r2SCAN predicts that the metal with the most spin at interstitial H (charge 0; with a neutral H atom or a hole on O) in amorphous InGaZnO4 of low density (5.53 g/cm³) (remark: a learned potential made the glass; the isotropic part lacks core polarization; such forms are almost never the stable ones; most sites ionize in HSE06) has an isotropic ⁶⁷Zn hyperfine coupling (mean over 9 sites where that is Zn) of -48.0 MHz, an isotropic ⁶⁷Zn hyperfine coupling (lowest of 9 sites where that is Zn) of -72.0 MHz, an isotropic ⁶⁷Zn hyperfine coupling (highest of 9 sites where that is Zn) of -7.0 MHz and a scatter (1σ) of the isotropic ⁶⁷Zn hyperfine coupling (over 9 sites where that is Zn) of 21 MHz.

HSE06 on r²SCAN geometries gives a Zn atom (neighbours O at 1.92, 1.97 and 1.98 Å; nearest metal Zn at 2.99 Å; 1.75 Å from the defect) at an O vacancy (charge +1; the missing O was bonded to 1 Ga and 2 Zn; nearest metals Zn at 1.8 Å, Ga at 1.8 Å, Ga at 2.8 Å, Zn at 2.9 Å and Zn at 3.4 Å) in amorphous In-Ga-Zn oxide (In:Ga:Zn = 1:3:6) (remark: not checked against measurements; a learned potential made the glass; it may ionize in a larger cell; the isotropic part lacks core polarization; this form is never the stable one in HSE06) an A_iso(⁶⁷Zn) of 249 MHz, a smallest-magnitude ⁶⁷Zn A-tensor principal component of 241 MHz, a ⁶⁷Zn hyperfine principal value (intermediate in magnitude) of 241 MHz and a principal ⁶⁷Zn HFCC (largest in magnitude) of 266 MHz.

LAK on r²SCAN geometries predicts that a Zn atom (neighbours O at 1.91, 1.91 and 2.00 Å; nearest metal Zn at 2.80 Å; 4.52 Å from the defect) at an O vacancy (charge +1; the missing O was bonded to 2 Ga and 1 Zn; nearest metals Ga at 1.9 Å, Zn at 1.9 Å, Ga at 2.5 Å, Zn at 3.0 Å and Ga at 3.4 Å) in a-GaZnO (Ga:Zn = 1:1) (remark: not checked against measurements; a learned potential made the glass; the isotropic part lacks core polarization; this form is never the stable one in HSE06) has an A_iso(⁶⁷Zn) of 6.1 MHz, a smallest-magnitude ⁶⁷Zn A-tensor principal component of 5.6 MHz, a ⁶⁷Zn hyperfine principal value (intermediate in magnitude) of 6.0 MHz and a principal ⁶⁷Zn HFCC (largest in magnitude) of 6.8 MHz.

r2SCAN gives a Zn atom (neighbours O at 1.99, 2.02, 2.07, 2.10 and 2.21 Å; nearest metal Ga at 2.88 Å; 4.77 Å from the defect) at an O vacancy (charge +1; the missing O was bonded to 1 In, 1 Ga and 1 Zn; nearest metals Ga at 1.9 Å, Zn at 2.0 Å, In at 2.9 Å, Ga at 3.1 Å and Ga at 3.2 Å) in amorphous phase of In-Ga-Zn-O with 1:2:1 cation stoichiometry (remark: not checked against measurements; a learned potential made the glass; the isotropic part lacks core polarization; this form is never the stable one in HSE06) an A_iso(⁶⁷Zn) of 6.5 MHz, a smallest-magnitude ⁶⁷Zn A-tensor principal component of 5.7 MHz, a ⁶⁷Zn hyperfine principal value (intermediate in magnitude) of 5.9 MHz and a principal ⁶⁷Zn HFCC (largest in magnitude) of 7.8 MHz.

r2SCAN gives a Zn atom (neighbours O at 1.93, 2.03, 2.05 and 2.10 Å; H at 1.76 Å; nearest metal In at 3.02 Å; 1.76 Å from the defect) at interstitial H (charge 0; as H on metal; nearest metals Zn at 1.8 Å, Zn at 1.8 Å, In at 3.0 Å, In at 3.1 Å and Zn at 3.2 Å) in a-InZnO (In:Zn = 1:2) (remark: a learned potential made the glass; the structure isn't a minimum in HSE06; the isotropic part lacks core polarization; this form is never the stable one in HSE06) an A_iso(⁶⁷Zn) of -35.1 MHz, a smallest-magnitude ⁶⁷Zn A-tensor principal component of -20.9 MHz, a ⁶⁷Zn hyperfine principal value (intermediate in magnitude) of -34.1 MHz and a principal ⁶⁷Zn HFCC (largest in magnitude) of -50.4 MHz.

r2SCAN gives a Zn atom (neighbours O at 1.96, 1.96, 2.02 and 2.11 Å; nearest metal Ga at 2.88 Å; 4.61 Å from the defect) at an O vacancy (charge +1; the missing O was bonded to 2 Ga and 1 Zn; nearest metals Ga at 1.5 Å, Zn at 2.3 Å, Ga at 2.4 Å, Ga at 3.0 Å and Zn at 3.5 Å) in a-GaZnO (Ga:Zn = 5:1) (remark: not checked against measurements; a learned potential made the glass; the isotropic part lacks core polarization; this form is never the stable one in HSE06) an A_iso(⁶⁷Zn) of 8.0 MHz, a smallest-magnitude ⁶⁷Zn A-tensor principal component of 7.0 MHz, a ⁶⁷Zn hyperfine principal value (intermediate in magnitude) of 7.7 MHz and a principal ⁶⁷Zn HFCC (largest in magnitude) of 9.2 MHz.

HSE06 on r²SCAN geometries predicts that a Zn atom (neighbours O at 1.87, 1.96, 1.99 and 2.01 Å; nearest metal Zn at 2.90 Å; 2.32 Å from the defect) at an O vacancy (charge +1; the missing O was bonded to 1 In, 1 Ga and 2 Zn; nearest metals In at 1.6 Å, Zn at 2.3 Å, Zn at 2.5 Å, Ga at 2.7 Å and Zn at 3.5 Å) in amorphous phase of In-Ga-Zn-O with 1:1:2 cation stoichiometry (remark: not checked against measurements; a learned potential made the glass; the isotropic part lacks core polarization; this form is never the stable one in HSE06) has an A_iso(⁶⁷Zn) of -7.4 MHz, a smallest-magnitude ⁶⁷Zn A-tensor principal component of -6.5 MHz, a ⁶⁷Zn hyperfine principal value (intermediate in magnitude) of -7.2 MHz and a principal ⁶⁷Zn HFCC (largest in magnitude) of -8.4 MHz.

r2SCAN gives a Zn atom (neighbours O at 1.93, 1.97 and 2.03 Å; nearest metal Zn at 2.80 Å; 1.5 Å from the defect) with the most spin in its sphere at an O vacancy (charge +1; the missing O was bonded to 4 Zn; nearest metals Zn at 1.5 Å, Zn at 2.0 Å, Zn at 2.0 Å, Zn at 2.9 Å and Zn at 3.5 Å) in amorphous Ga-Zn oxide (Ga:Zn = 1:5) (remark: not checked against measurements; a learned potential made the glass; the isotropic part lacks core polarization; this form is never the stable one in HSE06) an A_iso(⁶⁷Zn) of 137 MHz, a smallest-magnitude ⁶⁷Zn A-tensor principal component of 125 MHz, a ⁶⁷Zn hyperfine principal value (intermediate in magnitude) of 131 MHz and a principal ⁶⁷Zn HFCC (largest in magnitude) of 154 MHz.

LAK on r²SCAN geometries gives a Zn atom (neighbours O at 1.93, 1.93 and 2.04 Å; nearest metal Zn at 2.95 Å; 1.99 Å from the defect) at an O vacancy (charge +1; the missing O was bonded to 2 In and 2 Zn; nearest metals In at 1.7 Å, Zn at 2.0 Å, Zn at 2.3 Å, Ga at 3.0 Å and In at 3.1 Å) in amorphous phase of In-Ga-Zn-O with 1:1:4 cation stoichiometry (remark: not checked against measurements; a learned potential made the glass; the isotropic part lacks core polarization; this form is never the stable one in HSE06) an A_iso(⁶⁷Zn) of 56.4 MHz, a smallest-magnitude ⁶⁷Zn A-tensor principal component of 49.4 MHz, a ⁶⁷Zn hyperfine principal value (intermediate in magnitude) of 50.8 MHz and a principal ⁶⁷Zn HFCC (largest in magnitude) of 69.1 MHz.

LAK on r²SCAN geometries predicts that a Zn atom (neighbours O at 1.95, 1.97, 1.97 and 2.06 Å; H at 1.91 Å; nearest metal Zn at 2.89 Å; 1.91 Å from the defect) at interstitial H (charge 0; as H on metal; nearest metals Zn at 1.8 Å, Zn at 1.9 Å, In at 2.1 Å, Zn at 2.1 Å and In at 3.2 Å) in amorphous phase of In-Ga-Zn-O with 5:1:6 cation stoichiometry (remark: a learned potential made the glass; the structure isn't a minimum in HSE06; the isotropic part lacks core polarization; this form is never the stable one in HSE06) has an A_iso(⁶⁷Zn) of -20.3 MHz, a smallest-magnitude ⁶⁷Zn A-tensor principal component of -11.9 MHz, a ⁶⁷Zn hyperfine principal value (intermediate in magnitude) of -23.6 MHz and a principal ⁶⁷Zn HFCC (largest in magnitude) of -25.3 MHz.

r2SCAN gives a Zn atom (neighbours O at 1.97, 1.97 and 2.13 Å; nearest metal Ga at 2.84 Å; 1.9 Å from the defect) with the most spin in its sphere at an O vacancy (charge +1; the missing O was bonded to 2 In, 1 Ga and 1 Zn; nearest metals Zn at 1.9 Å, In at 2.2 Å, Ga at 2.4 Å, In at 2.6 Å and Zn at 3.1 Å) in amorphous phase of In-Ga-Zn-O with 2:1:2 cation stoichiometry (remark: not checked against measurements; a learned potential made the glass; it may ionize in a larger cell; the isotropic part lacks core polarization; this form is never the stable one in HSE06) an A_iso(⁶⁷Zn) of 408 MHz, a smallest-magnitude ⁶⁷Zn A-tensor principal component of 401 MHz, a ⁶⁷Zn hyperfine principal value (intermediate in magnitude) of 402 MHz and a principal ⁶⁷Zn HFCC (largest in magnitude) of 421 MHz.

HSE06 on r²SCAN geometries predicts that a Zn atom (neighbours O at 1.89, 1.92 and 1.96 Å; nearest metal Zn at 2.75 Å; 1.67 Å from the defect) at an O vacancy (charge +1; the missing O was bonded to 1 In and 3 Zn; nearest metals Zn at 1.3 Å, Zn at 1.7 Å, Zn at 2.3 Å, In at 2.6 Å and Zn at 3.3 Å) in a-InZnO (In:Zn = 1:5) (remark: not checked against measurements; a learned potential made the glass; it may ionize in a larger cell; the isotropic part lacks core polarization; this form is never the stable one in HSE06) has an A_iso(⁶⁷Zn) of 208 MHz, a smallest-magnitude ⁶⁷Zn A-tensor principal component of 197 MHz, a ⁶⁷Zn hyperfine principal value (intermediate in magnitude) of 198 MHz and a principal ⁶⁷Zn HFCC (largest in magnitude) of 229 MHz.